Computed values

At the HSE06 (partly with r²SCAN force constants) + T-matrix and Boltzmann transport level, C-site Zn (ZnC) in 3C-CSi in F-43m (1 × 10^20 defects per cm^3, each with charge +1 and 3 unpaired electrons, no phonon scattering by free carriers) (remark: the same calculation in r2SCAN missed its lab check on dopants that give free carriers; the defect's scattering is probably a little low; leaves out scattering by the defect's spin or reorientation; may not be converged in the phonon mesh; from a small supercell, whose images affect the defect strongly) shows a reduction of the lattice thermal conductivity at 300 K of 61 % and an added thermal resistivity at 300 K of 2.8 m K/kW.
At the r2SCAN level, Ga-site As (AsGa) in rhombohedral ZnInGaO4 (zinc indium gallium oxide) in R3m (ordered model, charge q = 0) shows a displacement of As from the lattice site of 0.08 Å.
At the r²SCAN+rVV10 on rev-vdW-DF2 geometries level, an ordered monolayer of the thiol C7H8S (R-SH → RS* + ½ H2, R = benzyl) on clean W(110) (coverage 3.54 molecules nm⁻², 1 per surface cell) (remark: this kind of calculation missed its lab check; such changes were mostly too negative) shows a change in work function on coating of -1.77 eV.
At the RPBE//rev-vdW-DF2 level, monoclinic Br2MoO2 in Cc (remark: not checked against measurements; has imaginary modes) shows an energy of formation (from solid Mo and O₂ gas and Br₂ gas) of -1.23 eV/atom.